Computed values

formula, case, method, remark, result
Rh(cod)Cp adsorbed on Rh(211) precovered with 7.9 NH per nm², "1.78 nm² cell, cod: 1,5-cyclooctadiene", RPBE//rev-vdW-DF2, the same calculation in rev-vdW-DF2 missed its lab check on clean surfaces, formation energy (against Rh(cod)Cp(g)) 0.50 eV
CF adsorbed on Ru(0001) precovered with 9.8 O per nm², 1.02 nm² cell, r2SCAN+rVV10//rev-vdW-DF2, the same calculation in rev-vdW-DF2 missed its lab check on clean surfaces, "E_form (ref. CH4(g), HF(g), H2(g)) 1.78 eV; ΔE_ads relative to the clean surface (positive = weaker adsorption) 0.66 eV"
Ru(PF3)2 adsorbed on the Al/Ru-terminated RuAl(110) surface, -, optB88-vdW//rev-vdW-DF2, "the same calculation in rev-vdW-DF2 missed its lab check; a pose with a barely broken bond is lower; some starts fell apart, so it may be short-lived", "energy of formation from Ru(s), HF(g), PH3(g) and H2(g) -4.94 eV"
CH2CH at Al-terminated ZrAl3(110) (D0₂₃ phase), -, rev-vdW-DF2, this method missed its lab check, E_form using CH4 gas and H2 gas as references 1.88 eV
CH3O adsorbed on the (111) surface of Ir precovered with 2.5 Me-amd per nm², "1.61 nm² cell, Me-amd: N,N'-dimethylacetamidinate", optB88-vdW//rev-vdW-DF2, the same calculation in rev-vdW-DF2 missed its lab check on clean surfaces, "E_form (ref. CH4(g), H2O(g), H2(g)) 0.96 eV"
interstitial C near the interface between nitrided SiO2 and the polar faces of 4H-SiC, "0.4 Å into the 4H-SiC from interface 1, the Si face, (0001), of 4H-SiC against nitrided SiO2, bonded to 4 Si at charge +2, bonded to 4 Si at charge -2, Fermi level at the VBM of 4H-SiC, against graphite", HISS, one site in one model; the defect moves or rebonds away from this site; a charge may be bound only by the small cell; its depth differs with its charge; not checked against measurements, defect formation energy E_f for q = +2 2.65 eV
atomic O adsorbed on Mo(321) precovered with 1.2 ethylbenzene per nm², "1.67 nm² cell, PhEt: ethylbenzene", optB88-vdW//rev-vdW-DF2, the same calculation in rev-vdW-DF2 missed its lab check on clean surfaces, E_form using H2O gas and H2 gas as references -2.00 eV